Q: What does MEAM (force field) give for MnFe2Ni3 [C2/m]?
A: The bulk modulus B0 is 172 GPa.

Task: estimate the MACE-MPA-0 (machine-learned potential) result for NbZr3O8 [I4/mmm].
Answer: bulk modulus B0 237 GPa

Task: estimate the PBEsol+U result for MgO [F-43m] (on the lattice of ZnO).
Answer: bulk modulus B0 120 GPa
Experimentally, unstrained MgO (periclase, Fm-3m) has a bulk modulus of 160 GPa (single crystal, 298 K, adiabatic).

Task: estimate the r2SCAN+D3(BJ)-ATM result for Al3AsSb2 [P3m1].
Answer: bulk modulus B0 62 GPa

Q: What does PBE+D4 give for GaAlAsSb [R3m]?
A: The bulk modulus B0 is 59 GPa.

Q: What does PBE give for Ga5AlPAs5 [P3m1]?
A: The bulk modulus B0 is 64 GPa.

Q: What does PBE give for ordered Sn0.375Si0.625 [P-43m]?
A: The bulk modulus B0 is 62 GPa.

Q: What does LDA give for ordered In0.25Ga0.75S [P3m1]?
A: The bulk modulus B0 is 38 GPa.